DFT results

compound & space group & method & frequency ω of the strongest infrared-active mode [1/cm] & integrated IR intensity (strongest peak) [km/mol] & IR intensity summed over all modes [km/mol] & max. polar LO freq. [1/cm] \\
\hline
Ca$_4$TeSe$_3$ & P2/c & r2SCAN+rVV10 and r2SCAN & 162 & 469 & 2343 & 261 \\
V$_4$Mo$_2$O$_{13}$ & P1 & r2SCAN+U and HSE06 & 729 & 2053 & 20177 & 978 \\